First-principles data

Task: estimate the r2SCAN meta-GGA result for LaPd5 (space group Cmmm).
Answer: ρλ along the worst axis 23.0 ×10⁻¹⁶ Ω m²

Task: estimate the r2SCAN meta-GGA result for TiNbCr$_{4}$ (space group F$\bar{4}$3m, #216).
Answer: d$_{NN}$(Cr–Cr) 2.43 Å, Nb–Cr nearest-neighbor distance 2.85 Å and Ti–Cr nearest-neighbor distance 2.85 Å